Simulation summary

We ran HSE06 with spin–orbit coupling on MgSe0.8125Te0.1875/Zn0.625Mg0.375Se on InP(001) and found that its electron barrier from MgSe0.8125Te0.1875 into Zn0.625Mg0.375Se is -0.374 eV, its hole barrier from MgSe0.8125Te0.1875 into Zn0.625Mg0.375Se is 0.0285 eV, its computed E_g(MgSe0.8125Te0.1875) is 2.87 eV and its computed E_g(Zn0.625Mg0.375Se) is 2.52 eV.

We ran HSE06 with spin–orbit coupling on the interface of InAs with In0.8125Al0.1875As0.25P0.75 (substrate: InP(001)) and found that its electron barrier from InAs into In0.8125Al0.1875As0.25P0.75 is 0.602 eV, its hole barrier from InAs into In0.8125Al0.1875As0.25P0.75 is 0.543 eV, its computed E_g(InAs) is 0.319 eV and its computed E_g(In0.8125Al0.1875As0.25P0.75) is 1.46 eV.

When the interface of AlAs1−xPx (x = 0.8125) with In0.3125Al0.625Ga0.0625As0.25P0.75 (substrate: AlAs0.375P0.625(001)) is calculated with HSE06 with spin–orbit coupling, the electron barrier from AlAs0.1875P0.8125 into In0.3125Al0.625Ga0.0625As0.25P0.75 is 0.251 eV, the hole barrier from AlAs0.1875P0.8125 into In0.3125Al0.625Ga0.0625As0.25P0.75 is -0.362 eV, the computed E_g(AlAs0.1875P0.8125) is 2.08 eV and the computed E_g(In0.3125Al0.625Ga0.0625As0.25P0.75) is 1.97 eV.

We ran HSE06 with spin–orbit coupling on the interface of In0.25Al0.25Ga0.5As0.75P0.25 with GaAs1−xPx (x = 0.1875) (substrate: GaAs(001)) and found that its electron barrier from In0.25Al0.25Ga0.5As0.75P0.25 into GaAs0.8125P0.1875 is -0.0765 eV, its hole barrier from In0.25Al0.25Ga0.5As0.75P0.25 into GaAs0.8125P0.1875 is -0.112 eV, its computed E_g(In0.25Al0.25Ga0.5As0.75P0.25) is 1.65 eV and its computed E_g(GaAs0.8125P0.1875) is 1.46 eV.

We ran a dielectric-dependent hybrid with spin–orbit coupling on SrTiO3/K0.5Ag0.5NbO3 on NdGaO3(001) (remark: this method failed a lab check: barrier for electrons) and found that its electron barrier from SrTiO3 into K0.5Ag0.5NbO3 is -0.651 eV.

We ran HSE06 with spin–orbit coupling on the interface of In0.25Ga0.75As0.1875Sb0.8125 with InxGa1−xSb (x = 0.4375) (substrate: GaSb(001)) and found that its electron barrier from In0.25Ga0.75As0.1875Sb0.8125 into In0.4375Ga0.5625Sb is 0.173 eV, its hole barrier from In0.25Ga0.75As0.1875Sb0.8125 into In0.4375Ga0.5625Sb is -0.182 eV, its computed E_g(In0.25Ga0.75As0.1875Sb0.8125) is 0.335 eV and its computed E_g(In0.4375Ga0.5625Sb) is 0.326 eV.

When the interface of InP with In0.8125Al0.1875As0.375P0.625 (substrate: InP(001)) is calculated with HSE06 with spin–orbit coupling, the electron barrier from InP into In0.8125Al0.1875As0.375P0.625 is 0.0779 eV, the hole barrier from InP into In0.8125Al0.1875As0.375P0.625 is -0.0967 eV, the computed E_g(InP) is 1.38 eV and the computed E_g(In0.8125Al0.1875As0.375P0.625) is 1.37 eV.

We ran HSE06 with spin–orbit coupling on the interface of Ge with Si1−xGex (x = 0.96875) (substrate: Si0.5Ge0.5(110)) and found that its electron barrier from Ge into Si0.03125Ge0.96875 is 0.0161 eV, its hole barrier from Ge into Si0.03125Ge0.96875 is 0.0329 eV, its computed E_g(Ge) is 0.548 eV and its computed E_g(Si0.03125Ge0.96875) is 0.597 eV.

We ran HSE06 with spin–orbit coupling on the interface of Al0.75Ga0.25As0.6875Sb0.3125 with InxGa1−xAs (x = 0.625) (substrate: InP(110)) and found that its electron barrier from Al0.75Ga0.25As0.6875Sb0.3125 into In0.625Ga0.375As is -0.993 eV, its hole barrier from Al0.75Ga0.25As0.6875Sb0.3125 into In0.625Ga0.375As is -0.0559 eV, its computed E_g(Al0.75Ga0.25As0.6875Sb0.3125) is 1.60 eV and its computed E_g(In0.625Ga0.375As) is 0.553 eV.

We ran HSE06 with spin–orbit coupling on In0.875Al0.125As0.25P0.75/In0.75Ga0.25As0.4375P0.5625 on AlP0.4375Sb0.5625(001) and found that its electron barrier from In0.875Al0.125As0.25P0.75 into In0.75Ga0.25As0.4375P0.5625 is -0.200 eV, its hole barrier from In0.875Al0.125As0.25P0.75 into In0.75Ga0.25As0.4375P0.5625 is -0.128 eV, its computed E_g(In0.875Al0.125As0.25P0.75) is 1.37 eV and its computed E_g(In0.75Ga0.25As0.4375P0.5625) is 1.04 eV.

When the interface of SrTixGe1−xO3 (x = 0.75) with KNbO3 (substrate: SrTiO3(001)) is calculated with a dielectric-dependent hybrid with spin–orbit coupling (remark: this method failed a lab check: barrier for electrons), the electron barrier from SrTi0.75Ge0.25O3 into KNbO3 is -0.809 eV.

We ran HSE06 with spin–orbit coupling on the interface of Si with Si1−xGex (x = 0.125) (substrate: Si(110)) and found that its electron barrier from Si into Si0.875Ge0.125 is 0.0326 eV, its hole barrier from Si into Si0.875Ge0.125 is -0.139 eV, its computed E_g(Si) is 1.12 eV and its computed E_g(Si0.875Ge0.125) is 1.02 eV.

We ran a dielectric-dependent hybrid with spin–orbit coupling on the interface of SrZrO3 with BaHfxSn1−xO3 (x = 0.5) (substrate: SrZrO3(001)) (remark: this method failed a lab check: barrier for electrons) and found that its electron barrier from SrZrO3 into BaHf0.5Sn0.5O3 is 0.695 eV.

We ran a dielectric-dependent hybrid with spin–orbit coupling on the interface of β-(InxGa1−x)2O3 (x = 0.125) with β-Al0.25In0.25Ga1.5O3 (substrate: β-Al0.25In0.25Ga1.5O3(−201)) and found that its electron barrier from β-In0.25Ga1.75O3 into β-Al0.25In0.25Ga1.5O3 is 0.148 eV, its computed E_g(β-In0.25Ga1.75O3) is 4.80 eV and its computed E_g(β-Al0.25In0.25Ga1.5O3) is 4.95 eV.

When In0.5625Al0.4375As0.4375P0.5625/In0.5Al0.5As on AlP0.375Sb0.625(110) is calculated with HSE06 with spin–orbit coupling, the electron barrier from In0.5625Al0.4375As0.4375P0.5625 into In0.5Al0.5As is -0.0441 eV, the hole barrier from In0.5625Al0.4375As0.4375P0.5625 into In0.5Al0.5As is -0.114 eV, the computed E_g(In0.5625Al0.4375As0.4375P0.5625) is 1.54 eV and the computed E_g(In0.5Al0.5As) is 1.38 eV.

When β-Al0.25Ga1.75O3/β-AlGaO3 on β-Al0.25Ga1.75O3(010) is calculated with a dielectric-dependent hybrid with spin–orbit coupling, the electron barrier from β-Al0.25Ga1.75O3 into β-AlGaO3 is 0.840 eV, the computed E_g(β-Al0.25Ga1.75O3) is 5.31 eV and the computed E_g(β-AlGaO3) is 6.19 eV.

When the interface of β-AlGaO3 with β-(AlxGa1−x)2O3 (x = 0.25) (substrate: β-Al0.5Ga1.5O3(010)) is calculated with a dielectric-dependent hybrid with spin–orbit coupling, the electron barrier from β-AlGaO3 into β-Al0.5Ga1.5O3 is -0.616 eV, the computed E_g(β-AlGaO3) is 6.26 eV and the computed E_g(β-Al0.5Ga1.5O3) is 5.58 eV.

We ran HSE06 with spin–orbit coupling on the interface of InxAl1−xP (x = 0.6875) with GaAs1−xSbx (x = 0.1875) (substrate: In0.6875Al0.3125P(001)) and found that its electron barrier from In0.6875Al0.3125P into GaAs0.8125Sb0.1875 is -0.379 eV, its hole barrier from In0.6875Al0.3125P into GaAs0.8125Sb0.1875 is -0.820 eV, its computed E_g(In0.6875Al0.3125P) is 2.10 eV and its computed E_g(GaAs0.8125Sb0.1875) is 0.902 eV.

When Al0.75Ga0.25As/In0.1875Ga0.8125As on GaAs(001) is calculated with HSE06 with spin–orbit coupling, the electron barrier from Al0.75Ga0.25As into In0.1875Ga0.8125As is -0.419 eV, the hole barrier from Al0.75Ga0.25As into In0.1875Ga0.8125As is -0.507 eV, the computed E_g(Al0.75Ga0.25As) is 1.96 eV and the computed E_g(In0.1875Ga0.8125As) is 1.03 eV.

When the interface of β-(AlxGa1−x)2O3 (x = 0.375) with β-Ga2O3 (substrate: β-Al0.25In0.25Ga1.5O3(010)) is calculated with a dielectric-dependent hybrid with spin–orbit coupling, the electron barrier from β-Al0.75Ga1.25O3 into β-Ga2O3 is -0.718 eV, the computed E_g(β-Al0.75Ga1.25O3) is 5.65 eV and the computed E_g(β-Ga2O3) is 4.92 eV.

When the interface of AlxGa1−xN (x = 0.25) with InxAl1−xN (x = 0.375) (substrate: ZnO(0001)) is calculated with HSE06 with spin–orbit coupling, the electron barrier from Al0.25Ga0.75N into In0.375Al0.625N is -0.569 eV and the computed E_g(Al0.25Ga0.75N) is 3.45 eV.

When the interface of GaSb with GaAs1−xSbx (x = 0.9375) (substrate: InAs(001)) is calculated with HSE06 with spin–orbit coupling, the electron barrier from GaSb into GaAs0.0625Sb0.9375 is -0.0996 eV, the hole barrier from GaSb into GaAs0.0625Sb0.9375 is 0.0371 eV, the computed E_g(GaSb) is 0.610 eV and the computed E_g(GaAs0.0625Sb0.9375) is 0.548 eV.

We ran HSE06 with spin–orbit coupling on the interface of CdxMg1−xSe (x = 0.8125) with Hg0.1875Cd0.8125S0.375Se0.625 (substrate: ZnTe(001)) and found that its electron barrier from Cd0.8125Mg0.1875Se into Hg0.1875Cd0.8125S0.375Se0.625 is -0.401 eV, its hole barrier from Cd0.8125Mg0.1875Se into Hg0.1875Cd0.8125S0.375Se0.625 is -0.125 eV, its computed E_g(Cd0.8125Mg0.1875Se) is 1.74 eV and its computed E_g(Hg0.1875Cd0.8125S0.375Se0.625) is 1.21 eV.

In experiments on the interface of AlAs with GaAs, the valence band offset is 0.55 eV (in size). In experiments on the interface of GaAs with AlAs, the conduction band offset is 0.29 eV (AlAs's edge is the higher, 300 K). When GaAs/AlAs on AlAs0.3125P0.6875(110) is calculated with HSE06 with spin–orbit coupling, the electron barrier from GaAs into AlAs is -0.381 eV, the hole barrier from GaAs into AlAs is 0.578 eV, the computed E_g(GaAs) is 1.44 eV and the computed E_g(AlAs) is 1.64 eV.